At the r²SCAN+rVV10 level, a surface O atom (bonded to 2 Hf, and to Al of the adsorbate; level with the adsorbate-free surface's top heavy atom) beside intact adsorbed AlMe2(OiPr) on bare m-HfO2(-111) surface (coverage 0.76 per nm²) shows a minimum O–Hf bond length of 2.05 angstrom, a distance from O to its farthest bonded Hf neighbor of 2.13 angstrom and an oxygen–aluminum bond distance to the adsorbate of 1.77 angstrom.